First-principles data

According to transition-state theory on optB88-vdW//r2SCAN+rVV10, the reaction O-H* + HfCl4 → O-HfCl3* + HCl on dried a-SiO₂ with strained, exposed Si sites and 1.4 free OH/nm² (1.45 nm² cell, gas at 10 Pa) (remark: r2SCAN+rVV10 missed its lab check on sticking probabilities; a lower path may exist; one patch of a glass that a learned potential made; the slab has a lower form; with estimated vibrations) has a log₁₀ of the net reaction rate per surface site (s⁻¹) at 150 °C, side reactions ignored of 3.6, a log₁₀ of the net reaction rate per surface site (s⁻¹) at 250 °C, side reactions ignored of 3.4, a log₁₀ of the net reaction rate per surface site (s⁻¹) at 350 °C, side reactions ignored of 2.8 and a log₁₀ of the net reaction rate per surface site (s⁻¹) at 450 °C, side reactions ignored of 2.4.